DFT results

When K on C's site in C (space group Fd-3m) is calculated with DFT (r2SCAN) (remark: the spin is unsure), the local magnetic moment on the K atom in charge state -1, within its PAW sphere is 0.42 Bohr magnetons and the local magnetic moment on the K atom in charge state -2, within its PAW sphere is 0.18 Bohr magnetons.